Crystal & System & Functional & Remark & ΔE$_{B}$(N 1s) relative to the same atom in the defect-free system [eV] \\
\hline
Si$_{3}$N$_{4}$/Al$_{0.25}$Ga$_{0.75}$N system (polar Al$_{0.25}$Ga$_{0.75}$N orientations) & N atom (bonded to 2 Si at 1.64 to 1.66 Å with an angle of 152°; 0.0 Å from the defect's centre; 3.5 Å into the amorphous Si3N4 from the interface at the N face (000-1) of Al0.25Ga0.75N) at an N dangling bond (backed by two Si) (charge -1; 3.5 Å into the amorphous Si3N4 from the interface at the N face (000-1) of Al0.25Ga0.75N) in a stack & r2SCAN ΔSCF on HSE06 geometries & atoms' shifts narrowly missed their lab check; one small model of the interface & -2.58 \\